Simulation summary

Rb2Ag2ZrSe2Te2 [C2, No. 5] was studied in LDA, where its calculated width of the largest electronic gap close to EF equals 1.360 eV and its calculated HOMO-LUMO gap equals 1.360 eV.